First-principles data

## 4H-SiC (P63mc), Cd on C's site, 4H polytype, hexagonal (h) C site, neutral, 2 unpaired electrons, 1e20 defects/cm³, averaged over directions
HSE06 (partly with r²SCAN force constants) + T-matrix and Boltzmann transport results
remark: the same calculation in r2SCAN missed its lab check; leaves out scattering by the defect's spin or reorientation; from a small supercell, whose images affect the defect strongly
lattice thermal conductivity κL at 200 K: 171 W/m-K
lattice thermal conductivity κL at 400 K: 101 W/m-K
lattice thermal conductivity κL at 600 K: 77.2 W/m-K

## H-saturated Si(100)-2×1 (two H per dimer, one on each Si), reaction Si-H* + Cu(hfac)(vtms) → Si-Cu(vtms)* + Hhfac (ligand exchange on a hydrogen-ended surface; vtms = vinyltrimethylsilane), slab area 1.18 nm² per cell
RPBE//r²SCAN+rVV10 results
remark: not checked against measurements
overall activation energy (maximum energy increase from any state to any later state, including desorption): 1.92 eV